Compound & Symmetry & Functional & Remark & Formation enthalpy [eV per atom] & experiment \\
\hline
cubic AuRbCsCl & #216 & OFR2 & - & -1.12 & - \\
orthorhombic K$_{2}$RbH$_{3}$ & #71 & PBEsol & - & -0.15 & - \\
rhombohedral Ga$_{2}$In$_{2}$S$_{3}$Se & #160 & SevenNet-0+D3(BJ) (machine-learned potential) & - & -0.61 & - \\
SrCa3Se8 & P2 & HSE06 & - & -1.40 & - \\
In4GaAs5 & R3m & PBEsol & - & -0.20 & - \\
tetragonal AlPdNiMg & #139 & LAK & doubtful: it includes the strain energy of another functional's geometry & -0.51 & - \\
TiO2(B) & C2/m & r2SCAN & - & -3.33 & TiO2 (phase not stated): formation enthalpy -944 kJ/mol (298 K) \\
orthorhombic ZnHg$_{2}$Te$_{3}$ & #44 & PET-OMAD-S (machine-learned potential) & - & -0.22 & - \\
orthorhombic AlGaInP$_{3}$ & #44 & PBEsol & - & -0.38 & - \\
orthorhombic NbInO$_{4}$ & #30 & r2SCAN & - & -2.49 & - \\
Ta2Cu2Si2AsP & P4mm & HSE06 & - & -0.39 & - \\
rhombohedral ordered Sn$_{0.8}$Ge$_{0.2}$S & #166 & HSE06 & doubtful: it includes the strain energy of another functional's geometry & -0.26 & - \\
rhombohedral AuIr$_{2}$Sc$_{4}$ & #166 & r2SCAN+SOC & - & -0.95 & - \\
tetragonal W$_{4}$TiTa$_{3}$ & #123 & PBEsol & - & -0.05 & - \\
TlCdAsCl6 & P312 & r2SCAN & - & -1.05 & - \\
orthorhombic MoTa$_{2}$ZrB$_{4}$ & #25 & HSE06 & doubtful: it includes the strain energy of another functional's geometry & -0.82 & - \\
orthorhombic ZnBe$_{3}$RbPAs$_{2}$ & #25 & r2SCAN & - & -0.36 & - \\
hexagonal SnMoS$_{2}$Se$_{2}$ & #187 & MS2 & doubtful: it includes the strain energy of another functional's geometry & -0.32 & - \\
tetragonal Al$_{2}$GaAgCa & #107 & HSE06 & - & -0.37 & - \\
trigonal SnHf$_{2}$SSe$_{5}$ & #156 & r2SCAN & doubtful: it includes the strain energy of another functional's geometry & -1.22 & - \\
SrPt2Ag3 & P6/mmm & BEEF-vdW & - & -0.31 & - \\
cubic GaCa$_{3}$N & #221 & SevenNet-l3i5 (machine-learned potential) & - & -0.64 & - \\
rhombohedral NiCuGe$_{4}$ & #166 & revTPSS & doubtful: it includes the strain energy of another functional's geometry & -0.08 & - \\
orthorhombic NiCu$_{2}$Ta$_{4}$ & #65 & SevenNet-l3i5 (machine-learned potential) & - & -0.04 & - \\
CdHg3S3Te & Pmn21 & AM05 & doubtful: it includes the strain energy of another functional's geometry & -0.24 & - \\
tetragonal NiZr$_{2}$Y & #99 & LDA & - & -0.18 & - \\
hexagonal Al$_{3}$Ta$_{4}$ & #191 & HSE06 & - & -0.27 & - \\
monoclinic ordered Ti$_{2}$In$_{0.5}$Ga$_{0.5}$ & #12 & AM05 & - & -0.28 & - \\
BaAg2HfSe3S & P1 & AM05 & doubtful: it includes the strain energy of another functional's geometry & -1.00 & - \\
ZnSiN2 & R-3m & PBEsol+D3(BJ) & doubtful: it includes the strain energy of another functional's geometry & -0.59 & - \\
rhombohedral Al$_{4}$CaAs$_{4}$Se & #160 & PBEsol & - & -0.63 & - \\
tetragonal Cs$_{2}$SI$_{4}$ & #139 & r2SCAN & - & -1.08 & - \\